KPb4S5 (space group #87) by r2SCAN+rVV10 => modulus of elasticity in shear 21 GPa, modulus of elasticity 55 GPa
Ti2SnO6 (space group P-31m) by r2SCAN+rVV10 => modulus of elasticity in shear 121 GPa, modulus of elasticity 308 GPa
Hg2ZnS3 (space group Cc) by r2SCAN+rVV10 => modulus of elasticity in shear 19 GPa, modulus of elasticity 52 GPa
Th5Ge4Te (space group #71) by r2SCAN+rVV10 => modulus of elasticity in shear 49 GPa, modulus of elasticity 125 GPa
Y3MnNi8 (space group #160) by r²SCAN => modulus of elasticity in shear 53 GPa, modulus of elasticity 140 GPa
Y2ZrO5 (space group #12) by r²SCAN => modulus of elasticity in shear 66 GPa, modulus of elasticity 174 GPa
CuMg2InS4 (space group #31) by r²SCAN => modulus of elasticity in shear 23 GPa, modulus of elasticity 61 GPa
CaAgIn4 (space group #63) by GGA-PBEsol => modulus of elasticity in shear 20 GPa, modulus of elasticity 54 GPa
Ta6Nb3Te2S3 (space group #11) by r2SCAN+rVV10 => modulus of elasticity in shear 63 GPa, modulus of elasticity 159 GPa
Ni4Cu3Si (space group I4/mmm) by r²SCAN => modulus of elasticity in shear 69 GPa, modulus of elasticity 186 GPa
NaY2Te3 (space group Immm) by r²SCAN => modulus of elasticity in shear 28 GPa, modulus of elasticity 70 GPa
Sc2MgO (space group #166) by r2SCAN+rVV10 => modulus of elasticity in shear 42 GPa, modulus of elasticity 108 GPa
FeCo5Al4 (space group #166) by r²SCAN => modulus of elasticity in shear 94 GPa, modulus of elasticity 241 GPa
Mn2SnS4 (space group #62) by r²SCAN => modulus of elasticity in shear 25 GPa, modulus of elasticity 66 GPa
LiAu2Ga2 (space group Pmmn) by r2SCAN+rVV10 => modulus of elasticity in shear 20 GPa, modulus of elasticity 57 GPa
MnFeAs (space group P-62m) by r²SCAN => modulus of elasticity in shear 48 GPa, modulus of elasticity 121 GPa